formula; space group; method; remark; ΔE_mix vs. R3̄c K₃AuSe₂ and R3̄c K₃AuS₂ [meV/atom]
Au₂K₆SSe₃; R3; WC; doubtful: it includes the strain energy of another functional's geometry; 1.252